DFT results

r2SCAN+SOC run on CaPt₄Ga₆ (P-6m2, #187), gallium-site mercury (5-fold site), 1/18 substitution finished: near-Fermi-level density of states (DOS, window half-width ≈ 0.4 eV) = 0.356 states/eV per atom
DFT (PBEsol) run on Nb₁₀Si₆C (P-31m, #162), neutral niobium vacancy (site 3 of 3), 34-atom supercell finished: near-Fermi-level density of states (DOS, window half-width ≈ 0.4 eV) = 0.472 states/eV per atom